DFT results

With HSE06, we obtain for the (100) ZrPdSn surface (space group Pnma, No. 62) (13.0 Å film) an electron work function of 4.33 eV.
With HSE06, we obtain for the (10-10) Pd6Ge2Sb surface (space group P-62m, No. 189) (18.5 Å film) an electron work function of 4.56 eV.
With PBEsol, we obtain for the (100) Ti3Pd7 surface (space group C2/m, No. 12) (20.6 Å film) an electron work function of 3.65 eV.
With r²SCAN, we obtain for the (101) surface of Mg5Ni (space group P4/mmm) (9.0 Å film) an electron work function of 3.38 eV.
With HSE06, we obtain for the (100) La3Si2C2 surface (space group I4/mmm, No. 139) (7.6 Å film) an electron work function of 3.03 eV.
With HSE06, we obtain for the (110) surface of In2PSb (space group Amm2) (3.6 Å film) (remark: doubtful) an electron work function of 4.53 eV.
With r2SCAN+rVV10, we obtain for the (001) Co4AgSe8 surface (space group F-43m, No. 216) (5.0 Å film) an electron work function of 5.18 eV.
With HSE06, we obtain for the (101) Ta2Ru3Al surface (space group P4/mmm, No. 123) (11.8 Å film) an electron work function of 3.58 eV.
Calculations on the (11-20) IrCo2NiGa4 surface (space group R-3m, No. 166) (6.2 Å film) with PBEsol yield an electron work function of 4.93 eV.
With HSE06, we obtain for the (001) CuPSe surface (space group Pnma, No. 62) (5.4 Å film) an electron work function of 4.96 eV.
With r²SCAN, we obtain for the (10-11) surface of SnSb3 (space group R-3m) (12.3 Å film) an electron work function of 4.33 eV.
Calculations on the (10-10) D019 WIr3 surface (9.5 Å film) with r²SCAN yield an electron work function of 5.09 eV.
Calculations on the (10-10) surface of Sc2As (space group P-62m) (6.3 Å film) with HSEsol yield an electron work function of 3.50 eV.
Calculations on the (11-20) Ta2NbWC2 surface (space group P3m1, No. 156) (6.2 Å film) with LDA yield an electron work function of 4.00 eV.
With PBEsol, we obtain for the (111) Fr2WBr6 surface (space group Fm-3m, No. 225) (6.2 Å film) an electron work function of 3.98 eV.
With r²SCAN, we obtain for the (100) TaNb7 surface (space group I4/mmm, No. 139) (6.9 Å film) an electron work function of 4.69 eV.
With HSE06, we obtain for the (010) surface of Pd5Au (space group Cmmm) (11.7 Å film) an electron work function of 5.09 eV.
Calculations on the (11-20) NiAgCu2Al6 surface (space group P3m1, No. 156) (4.1 Å film) with HSE06 yield an electron work function of 4.51 eV.
Calculations on a two-dimensional (2D) nanosheet of ScHf3Te8 (space group C2/m, No. 12) (1 layer) with LDA (remark: doubtful) yield an electron work function of 5.55 eV.
Calculations on the (110) surface of V2CrMn (space group Fm-3m) (4.0 Å film) with PBEsol yield an electron work function of 4.68 eV.
With LDA, we obtain for the (110) MgHfZrAg surface (space group P4mm, No. 99) (6.7 Å film) an electron work function of 3.91 eV.
Calculations on the (10-10) Y4AuCu2Zn surface (space group R-3m, No. 166) (7.1 Å film) with PBEsol yield an electron work function of 3.18 eV.
With AM05, we obtain for the (010) Ca2YAu2AgIn3 surface (space group Amm2, No. 38) (20.3 Å film) an electron work function of 2.47 eV.
Calculations on the (110) Ti2MoNi surface (space group P4/mmm, No. 123) (8.7 Å film) with PBEsol yield an electron work function of 4.37 eV.
With HSE06, we obtain for a slab cut parallel to the (100) plane of YIn6 (about 10 Å thick, with Ga for the outermost In) an electron work function of 3.97 eV.
With MVS, we obtain for the (101) V5WRu4 surface (space group P4/mmm, No. 123) (11.7 Å film) an electron work function of 4.06 eV.
Calculations on the (110) Ta3Nb4Rh surface (space group P4/mmm, No. 123) (9.2 Å film) with PBEsol yield an electron work function of 4.62 eV.
Calculations on the (010) Pd4BiAs3 surface (space group Imm2, No. 44) (12.0 Å film) with PBEsol yield an electron work function of 4.98 eV.
With PBEsol, we obtain for the (100) Ag8Ge surface (space group I4/mmm, No. 139) (8.6 Å film) an electron work function of 4.39 eV.
With r2SCAN+rVV10, we obtain for a two-dimensional (2D) nanosheet of H2CoO2 (space group P-3m1, No. 164) (2 layers) an electron work function of 1.84 eV.
Calculations on the (010) TiW2NbO8 surface (space group Cmm2, No. 35) (10.3 Å film) with HSE06 yield an electron work function of 3.96 eV.
Calculations on the (10-10) Sc6IrAs2 surface (space group P-62m, No. 189) (12.6 Å film) with BEEF-vdW yield an electron work function of 3.27 eV.